{"compound": "methylated a-SiO2 (SiOCH model) with 2.8 Si-CH3 and 1.4 OH per nm²", "system": "reaction C4H12NSi* + H2 → C4H13NSi + H* at a full inhibitor layer of bis(dimethylamino)dimethylsilane (bound by SiMe2(NMe2)2 + H* → SiC4H12N* + C2H7N; 0.7 per nm²), 1.45 nm² cell, gas at 10 Pa", "method": "transition-state theory on r2SCAN+rVV10", "remark": "this method missed its lab check on layers' densities and losses; one patch of a glass that a learned potential made; the slab may have a lower form", "Arrhenius activation energy of the reaction from the adsorbed state (250 °C) [eV]": 2.54, "log10 of the prefactor of the reaction from the adsorbed state in s⁻¹ (250 °C)": 9.7, "log10 of the rate constant of the reaction from the adsorbed state in s⁻¹ (250 °C)": -14.8, "log10 of the reverse rate constant in s⁻¹ (250 °C)": -1.3, "Arrhenius activation energy of desorption of the gaseous product (250 °C) [eV]": 0.45, "log10 of the prefactor of desorption of the gaseous product in s⁻¹ (250 °C)": 17.2}